{"formula": "NiAl", "sg": "Pm-3m", "case": "free-standing 1.29 nm thick (100) film, 9 atomic layers, both faces Al-terminated, with 6.1 N atoms/nm² adsorbed in an ordered layer on the top face, 300 K, current along [010]", "xc": "r²SCAN", "remark": "not checked against measurements", "width-normalised ballistic conductance for a chemical potential shift of -0.2 eV [G₀/nm]": 13.6, "width-normalised ballistic conductance for a chemical potential shift of -0.1 eV [G₀/nm]": 13.3, "width-normalised ballistic conductance for a chemical potential shift of +0.1 eV [G₀/nm]": 13.8, "width-normalised ballistic conductance for a chemical potential shift of +0.2 eV [G₀/nm]": 13.8}
{"formula": "AlRh", "sg": "Pm-3m, No. 221", "case": "freestanding (110) thin film (t = 2.32 nm), 11-layer slab at 300 K, current in the [1-10] direction", "xc": "PBEsol + non-self-consistent spin-orbit coupling on rescaled r2SCAN geometries", "remark": "not checked against measurements", "width-normalised ballistic conductance for a chemical potential shift of -0.2 eV [G₀/nm]": 10.4, "width-normalised ballistic conductance for a chemical potential shift of -0.1 eV [G₀/nm]": 10.2, "width-normalised ballistic conductance for a chemical potential shift of +0.1 eV [G₀/nm]": 11.3, "width-normalised ballistic conductance for a chemical potential shift of +0.2 eV [G₀/nm]": 13.1}
{"formula": "CoSi2", "sg": "Fm-3m, No. 225", "case": "freestanding (110) thin film (t = 0.38 nm), 2-layer slab at 300 K, current in the [1-10] direction", "xc": "PBEsol on rescaled r2SCAN geometries", "remark": "not checked against measurements", "ballistic conductance normalised to width [G₀/nm]": 3.99, "Sharvin conductance per unit area [×10¹⁵ S/m²]": 0.823, "area-normalized ballistic conductance relative to bulk": 1.02, "CRTA conductivity divided by the bulk value at identical τ": 0.665}
{"formula": "TiSi2", "sg": "Fddd, No. 70", "case": "freestanding (001) thin film (t = 0.85 nm), cell axes a, b, c in order of increasing length, atomic layers: 4, temperature: 300 K, transport direction: [100]", "xc": "r²SCAN", "remark": "not checked against measurements", "ballistic conductance normalised to width [G₀/nm]": 6.59, "Sharvin conductance per unit area [×10¹⁵ S/m²]": 0.599, "area-normalized ballistic conductance relative to bulk": 0.895, "CRTA conductivity divided by the bulk value at identical τ": 0.548}
{"formula": "Rh", "sg": "Fm-3m", "case": "free-standing 1.14 nm thick (100) film, 6 atomic layers, 300 K, current along [011]", "xc": "RPBE on rescaled r2SCAN geometries", "remark": "not checked against measurements", "width-normalised ballistic conductance for a chemical potential shift of -0.2 eV [G₀/nm]": 27.1, "width-normalised ballistic conductance for a chemical potential shift of -0.1 eV [G₀/nm]": 27.0, "width-normalised ballistic conductance for a chemical potential shift of +0.1 eV [G₀/nm]": 26.2, "width-normalised ballistic conductance for a chemical potential shift of +0.2 eV [G₀/nm]": 26.6}
{"formula": "Co", "sg": "P63/mmc, No. 194", "case": "freestanding (10-10) thin film (t = 0.64 nm), 6 atomic layers thick, both Co surface layers 0.71 Å above the subsurface layer as cut, current in the [0001] direction at 300 K", "xc": "RPBE on rescaled PBEsol geometries", "remark": "not checked against measurements", "ballistic conductance normalised to width [G₀/nm]": 7.59, "Sharvin conductance per unit area [×10¹⁵ S/m²]": 0.900, "area-normalized ballistic conductance relative to bulk": 0.674, "CRTA conductivity divided by the bulk value at identical τ": 0.666, "percentage of ballistic conductance carried by majority-spin electrons [%]": 47}
{"formula": "PtSi", "sg": "Pnma, No. 62", "case": "freestanding (001) thin film (t = 1.19 nm), [010] transport at 300 K, 16 atomic layers, two Si-terminated surfaces with an as-cut outer Si–Pt interlayer distance of 0.66 Å", "xc": "r²SCAN", "remark": "not checked against measurements", "ballistic conductance normalised to width [G₀/nm]": 7.15, "Sharvin conductance per unit area [×10¹⁵ S/m²]": 0.465, "area-normalized ballistic conductance relative to bulk": 1.08, "CRTA conductivity divided by the bulk value at identical τ": 0.965}
{"formula": "ScAl3", "sg": "Pm-3m, No. 221", "case": "freestanding (111) thin film (t = 4.01 nm), 17-layer slab at 300 K, current in the [1-21] direction", "xc": "r²SCAN", "remark": "not checked against measurements", "ballistic conductance normalised to width [G₀/nm]": 21.1, "Sharvin conductance per unit area [×10¹⁵ S/m²]": 0.407, "area-normalized ballistic conductance relative to bulk": 0.723, "CRTA conductivity divided by the bulk value at identical τ": 0.505}
{"formula": "Mo", "sg": "Im-3m, No. 229", "case": "freestanding (110) thin film (t = 1.12 nm), 5-layer slab at 300 K, current in the [1-1-1] direction", "xc": "PBEsol + non-self-consistent spin-orbit coupling on rescaled r2SCAN geometries", "remark": "not checked against measurements", "ballistic conductance normalised to width [G₀/nm]": 20.0, "Sharvin conductance per unit area [×10¹⁵ S/m²]": 1.40, "area-normalized ballistic conductance relative to bulk": 1.10, "CRTA conductivity divided by the bulk value at identical τ": 0.906}
{"formula": "Ir", "sg": "Fm-3m, No. 225", "case": "freestanding (110) thin film (t = 1.09 nm), slab of 8 atomic layers, ordered N adlayer (9.5 atoms/nm²) on the top surface, 300 K, transport along [001]", "xc": "RPBE on rescaled r2SCAN geometries", "remark": "not checked against measurements", "width-normalised ballistic conductance for a chemical potential shift of -0.2 eV [G₀/nm]": 12.8, "width-normalised ballistic conductance for a chemical potential shift of -0.1 eV [G₀/nm]": 13.6, "width-normalised ballistic conductance for a chemical potential shift of +0.1 eV [G₀/nm]": 13.8, "width-normalised ballistic conductance for a chemical potential shift of +0.2 eV [G₀/nm]": 13.5}
{"formula": "Cu", "sg": "Fm-3m, No. 225", "case": "freestanding (100) thin film (t = 1.43 nm), 8-layer slab at 300 K, current in the [001] direction", "xc": "RPBE on rescaled r2SCAN geometries", "remark": "not checked against measurements", "ballistic conductance normalised to width [G₀/nm]": 18.7, "Sharvin conductance per unit area [×10¹⁵ S/m²]": 0.985, "area-normalized ballistic conductance relative to bulk": 0.937, "CRTA conductivity divided by the bulk value at identical τ": 0.893}
{"formula": "RuAl", "sg": "Pm-3m", "case": "free-standing 0.45 nm thick (100) film, 3 atomic layers, both faces Al-terminated, 300 K, current along [011]", "xc": "RPBE on rescaled r2SCAN geometries", "remark": "not checked against measurements", "ballistic conductance normalised to width [G₀/nm]": 3.22, "Sharvin conductance per unit area [×10¹⁵ S/m²]": 0.550, "area-normalized ballistic conductance relative to bulk": 0.414, "CRTA conductivity divided by the bulk value at identical τ": 0.359, "percentage of ballistic conductance carried by majority-spin electrons [%]": 75}
{"formula": "MoP", "sg": "P-6m2, No. 187", "case": "freestanding (0001) thin film (t = 1.11 nm), 7 atomic layers thick, Mo-terminated top and bottom, top side covered with 5.5 ordered H adatoms per nm², current in the [11-20] direction at 300 K", "xc": "r²SCAN", "remark": "not checked against measurements", "ballistic conductance normalised to width [G₀/nm]": 7.08, "Sharvin conductance per unit area [×10¹⁵ S/m²]": 0.493, "area-normalized ballistic conductance relative to bulk": 0.822, "CRTA conductivity divided by the bulk value at identical τ": 0.382, "ballistic conductance normalised by that of the bare film for the same transport direction": 0.873}
{"formula": "NbAs", "sg": "I41md, No. 109", "case": "freestanding (001) thin film (t = 1.77 nm), asymmetric slab of 12 atomic layers, ordered H adlayer (8.3 atoms/nm²) on the Nb-terminated top surface, 300 K, transport along the higher-conductivity in-plane <100> direction", "xc": "PBEsol + non-self-consistent spin-orbit coupling on rescaled r2SCAN geometries", "remark": "not checked against measurements; functionals differ widely on its moments", "ballistic conductance normalised to width [G₀/nm]": 7.96, "Sharvin conductance per unit area [×10¹⁵ S/m²]": 0.352, "area-normalized ballistic conductance relative to bulk": 7.58, "CRTA conductivity divided by the bulk value at identical τ": 6.11}
{"formula": "MoSi2", "sg": "I4/mmm", "case": "free-standing 0.59 nm thick (101) film, 6 atomic layers, both faces Si-terminated and cut 0.99 Å above the next Mo layer, with 7.4 F atoms/nm² adsorbed in an ordered layer on the top face, 300 K, current along [010]", "xc": "PBEsol on rescaled r2SCAN geometries", "remark": "not checked against measurements", "ballistic conductance normalised to width [G₀/nm]": 3.00, "Sharvin conductance per unit area [×10¹⁵ S/m²]": 0.393, "area-normalized ballistic conductance relative to bulk": 3.34, "CRTA conductivity divided by the bulk value at identical τ": 2.33, "ballistic conductance normalised by that of the bare film for the same transport direction": 0.584}